First-principles data

| crystal | symmetry | case | theory | result |
|---|---|---|---|---|
| SrSc2Te4 | P2_1/m | Y-for-Sr substitution, 1 in 4 | r2SCAN | unit-cell parameter a 4.245 angstrom; cell length b 14.60 angstrom; c 7.235 angstrom; mean dopant–neighbour distance over the 6 closest atoms 3.164 angstrom; change in average atomic volume -1.940 % |
| CaRhIn4 | Pmma | Zn substituting for In (next to 2 Ca, 8 In and 2 Rh), 1 in 16 | r2SCAN | unit-cell parameter a 8.672 angstrom; cell length b 4.202 angstrom; c 7.473 angstrom; mean dopant–neighbour distance over the 12 closest atoms 3.074 angstrom; change in average atomic volume -1.452 % |